According to r2SCAN+D4, bismuth sulfide [R-3m, no. 166] (+0.75% biaxial strain in the (0001) plane) has an energy relative to the unstrained structure of 0.882 meV per atom and a direction-averaged in-plane stress σip (positive for tension) of 0.764 GPa.
According to PBEsol, a 2D form of tin monoxide (+1% uniaxial strain along a shortest lattice vector) has an energy relative to the unstrained structure of -0.043 meV per atom and a 2D uniaxial stress σ (positive in tension) of -0.064 N/m.
At the PBEsol level, K₁₀N₃I [P-6m2, no. 187] (+2.4% uniaxial strain along [0001]) shows an energy relative to the unstrained structure of 1.760 meV per atom and an applied uniaxial stress (σ > 0 for tension) of 0.579 GPa.
At the SevenNet-0 (machine-learned potential) level, Zn₃S₂Te [I-4m2, no. 119] (-3% biaxial strain in the (001) plane) shows an energy relative to the unstrained structure of 9.188 meV per atom and a direction-averaged in-plane stress σip (positive for tension) of -2.136 GPa.